DFT results

Pt2LiB (P-3m1)
functional: hybrid DFT (HSE06)
remark: without LO-TO splitting
highest zone-center phonon: 476 cm-1

MgPb2SSe2 (P3m1)
functional: DFT (PBEsol)
remark: doubtful: the gap is so narrow that the bands may be inverted
hole mass (harmonic mean over directions): 0.196 m_e